DFT results

At the DFT (r2SCAN) level, CsSnSbF6 (P3) shows a m_e* of 1.20 m0.
At the r²SCAN+U level, LuVF6 (C2/m) shows a m_e* of 8.00 m0.
At the DFT (r2SCAN) level, SnPbRb₂O₄ (Pmn2₁) shows a m_e* of 0.77 m0.
According to r²SCAN+rVV10, C₁₈H₁₄N₄O₂ (P1̄) has a m_e* of 2.00 m0.
At the DFT (r2SCAN) level, ZnAgF₆ (P3̄1c) shows a m_e* of 4.60 m0.
According to DFT (r2SCAN), TiMnKS₃ (P1̄) has a m_e* of 1.30 m0.
According to DFT (r2SCAN), CaBa₂B₂S₆ (C2/m) has a m_e* of 1.00 m0.
According to r²SCAN+rVV10, UBaK₂Te₄ (P2/m) has a m_e* of 6.30 m0.
According to r²SCAN+rVV10, BaSrAsBr (R3m) has a m_e* of 0.46 m0.
At the r²SCAN+rVV10 level, ZnNdCsTe₃ (Cmcm) shows a m_e* of 0.56 m0.
At the r²SCAN+rVV10 level, Sb₂TeBr (R3̄m) shows a m_e* of 0.15 m0.
According to r²SCAN+rVV10, Cs₅InP₄Se₁₂ (P4₂/m) has a m_e* of 0.86 m0.
According to r²SCAN+U, MoBaSbO₆ (P312) has a m_e* of 9.80 m0.
At the r²SCAN+rVV10 level, C₁₀H₇Cu₃I₂N₂S (C2/m) shows a m_e* of 4.00 m0.
At the r²SCAN+rVV10 level, C₁₆H₂₂Br₂N₂ (P1̄) shows a m_e* of 8.10 m0.
At the DFT (r2SCAN) level, Au₂O₆S (Pc) shows a m_e* of 4.60 m0.
According to DFT (r2SCAN), Cd₂P₃Cl (C2/c) has a m_e* of 0.39 m0.
At the r²SCAN+U level, K2Mn(CO3)2 (R-3m) shows a m_e* of 1.10 m0.
At the r²SCAN+rVV10 level, K₃RbCs₂H₆ (C2/m) shows a m_e* of 0.58 m0.
According to DFT (r2SCAN), Cu₃BiSe₃ (R3̄) has a m_e* of 0.30 m0.
According to r²SCAN+rVV10, C₁₂H₁₈IN (P2₁) has a m_e* of 6.70 m0.
At the r²SCAN+rVV10 level, C₁₂H₁₂N₄ (C2/c) shows a m_e* of 2.60 m0.
According to DFT (r2SCAN), Mo₃Lu₂Ba₆O₁₈ (R3̄m) has a m_e* of 2.10 m0.
At the r²SCAN+U level, V₂Ti₂O₇ (P1) shows a m_e* of 4.40 m0.